Simulation summary

Formula & Case & Functional & Remark & Result \\
\hline
amorphous Ga-Zn oxide (Ga:Zn = 1:5) & O atom (bonded to 4 Zn at 1.94 to 2.10 Å), defect-free, quenched sample 7 & HSE06 on r²SCAN geometries & such values missed their lab check; a learned potential made the glass & quadrupole coupling C_Q of ¹⁷O 1.76 MHz \\
amorphous indium gallium zinc oxide with an atomic ratio of In:Ga:Zn = 1:4:1 & O atom (bonded to 3 Ga at 1.88 to 2.00 Å), pristine, quenched model 3 & DFT-r2SCAN & such values missed their lab check; a learned potential made the glass & quadrupole coupling C_Q of ¹⁷O 4.34 MHz; field-gradient asymmetry η 0.65 \\
amorphous indium gallium zinc oxide with an atomic ratio of In:Ga:Zn = 10:1:1 & O atom (bonded to 4 In; 3.41 Å from the defect) at an O vacancy (charge +2; the missing O was bonded to 4 In; nearest metals In at 2.1 Å, In at 2.2 Å, In at 2.5 Å, In at 2.7 Å and In at 3.0 Å) & DFT-r2SCAN & such values missed their lab check; a learned potential made the glass; includes a lasting rearrangement of the glass & quadrupole coupling C_Q of ¹⁷O 2.73 MHz; field-gradient asymmetry η 0.56 \\
a-In-Ga-O (cation ratio In:Ga = 1:2) & O atom (bonded to 1 In and 3 Ga; 2.38 Å from the defect) at an O vacancy holding two H (charge 0; as two H on metals; the missing O was bonded to 1 In and 2 Ga; nearest metals Ga at 2.0 Å, Ga at 2.2 Å, In at 2.3 Å, Ga at 2.8 Å and Ga at 3.5 Å) & LAK on r²SCAN geometries & such values missed their lab check; a learned potential made the glass & quadrupole coupling C_Q of ¹⁷O 1.92 MHz \\
amorphous In2O3 & O atom (bonded to 4 In; 2.56 Å from the defect) at interstitial H (charge -1; as H on metal; nearest metals In at 2.0 Å, In at 2.1 Å, In at 2.4 Å, In at 2.8 Å and In at 3.3 Å) & HSE06 on r²SCAN geometries & such values missed their lab check; a learned potential made the glass; usually not the lowest form at this charge & quadrupole coupling C_Q of ¹⁷O 2.33 MHz \\
a-Ga-Zn-O (cation ratio Ga:Zn = 5:1) & O atom (bonded to 3 Ga; 3.07 Å from the defect) at an O vacancy (charge +2; the missing O was bonded to 2 Ga and 1 Zn; nearest metals Ga at 1.6 Å, Ga at 2.4 Å, Zn at 2.8 Å, Ga at 3.4 Å and Ga at 3.6 Å) & DFT-r2SCAN & such values missed their lab check; a learned potential made the glass & quadrupole coupling C_Q of ¹⁷O 4.44 MHz; field-gradient asymmetry η 0.27 \\
amorphous In-Ga-Zn oxide (In:Ga:Zn = 2:3:1) & O atom (bonded to 1 In and 2 Ga at 1.80 to 2.19 Å), defect-free, quenched sample 4 & DFT-r2SCAN & such values missed their lab check; a learned potential made the glass & quadrupole coupling C_Q of ¹⁷O 5.59 MHz; field-gradient asymmetry η 0.32 \\
amorphous indium gallium zinc oxide with an atomic ratio of In:Ga:Zn = 3:2:1 & O atom (bonded to 2 In, 1 Ga and 1 Zn; 3.22 Å from the defect) at interstitial H (charge -1; as H on metal; nearest metals Zn at 1.8 Å, In at 1.8 Å, In at 2.7 Å, Zn at 3.3 Å and Zn at 3.3 Å) & LAK on r²SCAN geometries & such values missed their lab check; a learned potential made the glass; usually not the lowest form at this charge; the sign means little, as η is near 1 & quadrupole coupling C_Q of ¹⁷O -2.17 MHz \\
amorphous In-Ga-Zn oxide (In:Ga:Zn = 5:1:3) & O atom (bonded to 1 In, 1 Ga and 1 Zn; 2.74 Å from the defect) at an O vacancy holding one H (charge -1; as H on metal; the missing O was bonded to 1 In, 1 Ga and 1 Zn; nearest metals Zn at 1.5 Å, In at 2.1 Å, Ga at 2.5 Å, Zn at 3.3 Å and Zn at 3.4 Å) & HSE06 on r²SCAN geometries & such values missed their lab check; a learned potential made the glass; it may ionize in a larger cell; metals trap two of the electrons, and in HSE06 such forms are almost never as stable as charge +1 & quadrupole coupling C_Q of ¹⁷O 4.72 MHz \\
a-In-Zn-O (cation ratio In:Zn = 1:2) & O atom (bonded to 1 In and 3 Zn; 3.34 Å from the defect) at an O vacancy holding two H (charge +2; as one H on metal and a hydroxyl; the missing O was bonded to 2 In and 1 Zn; nearest metals Zn at 1.9 Å, In at 2.0 Å, In at 2.0 Å, In at 3.2 Å and Zn at 3.9 Å) & LAK on r²SCAN geometries & such values missed their lab check; a learned potential made the glass; the sign means little, as η is near 1 & quadrupole coupling C_Q of ¹⁷O 1.72 MHz \\
a-In-Ga-O (cation ratio In:Ga = 1:1) & O atom (bonded to 3 Ga; 3.14 Å from the defect) at an O vacancy holding two H (charge 0; as two H on metals; the missing O was bonded to 3 Ga; nearest metals Ga at 1.6 Å, Ga at 2.1 Å, Ga at 2.4 Å, In at 3.3 Å and Ga at 3.4 Å) & HSE06 on r²SCAN geometries & such values missed their lab check; a learned potential made the glass; includes a lasting rearrangement of the glass & quadrupole coupling C_Q of ¹⁷O 5.35 MHz \\
amorphous indium gallium zinc oxide with an atomic ratio of In:Ga:Zn = 2:1:1 & O atom (bonded to 3 In; 3.77 Å from the defect) at an O vacancy (charge +2; the missing O was bonded to 3 In and 1 Ga; nearest metals In at 2.2 Å, In at 2.3 Å, Ga at 2.4 Å, In at 2.5 Å and In at 3.3 Å) & DFT-r2SCAN & such values missed their lab check; a learned potential made the glass; the sign means little, as η is near 1 & quadrupole coupling C_Q of ¹⁷O 3.38 MHz; field-gradient asymmetry η 0.90 \\
amorphous indium gallium zinc oxide with an atomic ratio of In:Ga:Zn = 3:1:1 & O atom (bonded to 3 In and 1 Zn; 3.26 Å from the defect) at an O vacancy with one H 2.8 Å away (charge -1; as H on metal; the missing O was bonded to 3 In; the metals nearest to the vacant site are In at 1.6 Å, In at 1.8 Å, In at 2.3 Å, In at 3.2 Å and Ga at 3.6 Å) & LAK on r²SCAN geometries & such values missed their lab check; a learned potential made the glass; it may ionize in a larger cell; metals trap two of the electrons, and in HSE06 such forms are almost never as stable as charge +1 & quadrupole coupling C_Q of ¹⁷O 2.26 MHz \\
amorphous In-Ga-Zn oxide (In:Ga:Zn = 5:1:6) & O atom (bonded to 3 In and 1 Ga; 3.33 Å from the defect) at interstitial H (charge -1; as a hydroxyl; nearest metals Zn at 2.5 Å, Zn at 2.6 Å, Ga at 2.6 Å, Zn at 2.7 Å and Zn at 3.0 Å) & HSE06 on r²SCAN geometries & such values missed their lab check; a learned potential made the glass; it may ionize in a larger cell; metals trap two of the electrons, and in HSE06 such forms are almost never as stable as charge +1; includes a lasting rearrangement of the glass; the sign means little, as η is near 1 & quadrupole coupling C_Q of ¹⁷O 3.27 MHz \\
amorphous In-Ga oxide (In:Ga = 1:5) & O atom (bonded to 3 Ga at 1.81 to 1.93 Å), defect-free, quenched sample 8 & DFT-r2SCAN & such values missed their lab check; a learned potential made the glass & quadrupole coupling C_Q of ¹⁷O 5.61 MHz; field-gradient asymmetry η 0.17 \\
a-Ga-Zn-O (cation ratio Ga:Zn = 1:2) & O atom (bonded to 3 Zn at 1.90 to 1.91 Å), pristine, quenched model 3 & DFT-r2SCAN & such values missed their lab check; a learned potential made the glass & quadrupole coupling C_Q of ¹⁷O 4.12 MHz; field-gradient asymmetry η 0.88 \\
amorphous indium gallium zinc oxide with an atomic ratio of In:Ga:Zn = 2:1:3 & O atom (bonded to 2 In, 1 Ga and 1 Zn at 1.85 to 2.35 Å), pristine, quenched model 4 & DFT-r2SCAN & such values missed their lab check; a learned potential made the glass & quadrupole coupling C_Q of ¹⁷O 3.06 MHz; field-gradient asymmetry η 0.41 \\
a-In-Zn-O (cation ratio In:Zn = 5:1) & O atom (bonded to 4 In; 3.45 Å from the defect) at interstitial H (charge -1; as a hydroxyl; nearest metals Zn at 2.5 Å, In at 2.6 Å, In at 2.6 Å, In at 2.7 Å and In at 3.1 Å) & DFT-r2SCAN & such values missed their lab check; a learned potential made the glass; it may ionize in a larger cell; metals trap two of the electrons, and in HSE06 such forms are almost never as stable as charge +1; includes a lasting rearrangement of the glass & quadrupole coupling C_Q of ¹⁷O 2.31 MHz; field-gradient asymmetry η 0.73 \\
amorphous indium gallium zinc oxide with an atomic ratio of In:Ga:Zn = 2:1:2 & O atom (bonded to 1 In, 1 Ga and 2 Zn; 3.60 Å from the defect) at an O vacancy holding one H (charge -1; as H on metal; the missing O was bonded to 2 In and 1 Ga; nearest metals Ga at 1.6 Å, In at 1.6 Å, In at 2.8 Å, Ga at 3.2 Å and Zn at 3.5 Å) & LAK on r²SCAN geometries & such values missed their lab check; a learned potential made the glass; it may ionize in a larger cell; metals trap two of the electrons, and in HSE06 such forms are almost never as stable as charge +1; the sign means little, as η is near 1 & quadrupole coupling C_Q of ¹⁷O -1.72 MHz \\
a-In-Ga-O (cation ratio In:Ga = 3:1) & O atom (bonded to 3 In; 3.23 Å from the defect) at interstitial H (charge -1; as H on metal; nearest metals In at 1.8 Å, In at 1.9 Å, In at 3.0 Å, In at 3.1 Å and In at 3.1 Å) & LAK on r²SCAN geometries & such values missed their lab check; a learned potential made the glass; usually not the lowest form at this charge & quadrupole coupling C_Q of ¹⁷O 4.88 MHz \\
amorphous In-Ga-Zn oxide (In:Ga:Zn = 1:3:6) & O atom (bonded to 1 In, 1 Ga and 1 Zn; 3.52 Å from the defect) at interstitial H (charge +1; as a hydroxyl; nearest metals Zn at 2.5 Å, Zn at 2.5 Å, Zn at 2.6 Å, Ga at 3.1 Å and In at 3.6 Å) & HSE06 on r²SCAN geometries & such values missed their lab check; a learned potential made the glass; includes a lasting rearrangement of the glass & quadrupole coupling C_Q of ¹⁷O 5.49 MHz \\
InGaZnO4 (amorphous, quench rate = 3 K/ps) & O atom (bonded to 1 In and 2 Ga; 3.50 Å from the defect) at an O vacancy holding one H (charge -1; as H on metal; the missing O was bonded to 1 In, 1 Ga and 1 Zn; nearest metals Ga at 1.6 Å, In at 1.9 Å, Zn at 1.9 Å, Ga at 3.2 Å and In at 3.5 Å) & LAK on r²SCAN geometries & such values missed their lab check; a learned potential made the glass; metals trap two of the electrons, and in HSE06 such forms are almost never as stable as charge +1; includes a lasting rearrangement of the glass & quadrupole coupling C_Q of ¹⁷O 3.89 MHz \\
amorphous indium gallium zinc oxide with an atomic ratio of In:Ga:Zn = 1:2:1 & O atom (bonded to 3 Ga; 2.05 Å from the defect) at an O vacancy (charge 0; the missing O was bonded to 1 In and 3 Ga; nearest metals Ga at 1.4 Å, In at 2.0 Å, Ga at 2.3 Å, Ga at 2.6 Å and Ga at 3.5 Å) & HSE06 on r²SCAN geometries & such values missed their lab check; a learned potential made the glass & quadrupole coupling C_Q of ¹⁷O 5.95 MHz \\
amorphous Ga-Zn oxide (Ga:Zn = 2:1) & O atom (bonded to 2 Ga and 1 Zn at 1.85 to 1.93 Å), defect-free, quenched sample 8 & HSE06 on r²SCAN geometries & such values missed their lab check; a learned potential made the glass & quadrupole coupling C_Q of ¹⁷O 5.56 MHz \\
amorphous In-Ga oxide (In:Ga = 2:1) & O atom (bonded to 3 In at 2.08 to 2.20 Å), defect-free, quenched sample 6 & DFT-r2SCAN & such values missed their lab check; a learned potential made the glass & quadrupole coupling C_Q of ¹⁷O 4.30 MHz; field-gradient asymmetry η 0.41 \\
a-In-Zn-O (cation ratio In:Zn = 1:1) & O atom (bonded to 2 In and 2 Zn; 3.30 Å from the defect) at an O vacancy with one H 4.1 Å away (charge -1; as H on metal; the missing O was bonded to 2 In and 2 Zn; the metals nearest to the vacant site are Zn at 1.6 Å, In at 1.8 Å, In at 2.5 Å, In at 3.1 Å and Zn at 3.3 Å) & LAK on r²SCAN geometries & such values missed their lab check; a learned potential made the glass; metals trap two of the electrons, and in HSE06 such forms are almost never as stable as charge +1 & quadrupole coupling C_Q of ¹⁷O -2.03 MHz \\
amorphous Ga-Zn oxide (Ga:Zn = 1:1) & O atom (bonded to 2 Ga and 1 Zn; 2.80 Å from the defect) at an O vacancy holding one H (charge -1; as H on metal; the missing O was bonded to 2 Ga and 1 Zn; nearest metals Ga at 1.9 Å, Zn at 2.1 Å, Ga at 2.6 Å, Zn at 3.0 Å and Zn at 3.1 Å) & HSE06 on r²SCAN geometries & such values missed their lab check; a learned potential made the glass; metals trap two of the electrons & quadrupole coupling C_Q of ¹⁷O 5.06 MHz \\
amorphous Ga2O3 & O atom (bonded to 4 Ga at 1.85 to 2.16 Å), pristine, quenched model 5 & DFT-r2SCAN & such values missed their lab check; a learned potential made the glass; the sign means little, as η is near 1 & quadrupole coupling C_Q of ¹⁷O 2.32 MHz; field-gradient asymmetry η 0.99 \\
a-In-Zn-O (cation ratio In:Zn = 2:1) & O atom (bonded to 1 In and 3 Zn; 3.43 Å from the defect) at interstitial H (charge -1; as H on metal; nearest metals In at 2.0 Å, In at 2.1 Å, In at 2.8 Å, In at 3.0 Å and Zn at 3.0 Å) & LAK on r²SCAN geometries & such values missed their lab check; a learned potential made the glass; usually not the lowest form at this charge; includes a lasting rearrangement of the glass & quadrupole coupling C_Q of ¹⁷O 2.26 MHz \\
amorphous In-Zn oxide (In:Zn = 1:5) & O atom (bonded to 4 Zn; to 5 Zn without the defect; 3.51 Å from the defect) at interstitial H (charge +1; as a hydroxyl; nearest metals Zn at 2.4 Å, Zn at 2.6 Å, Zn at 2.6 Å, Zn at 2.8 Å and Zn at 2.9 Å) & LAK on r²SCAN geometries & such values missed their lab check; a learned potential made the glass; includes a lasting rearrangement of the glass & quadrupole coupling C_Q of ¹⁷O -1.81 MHz \\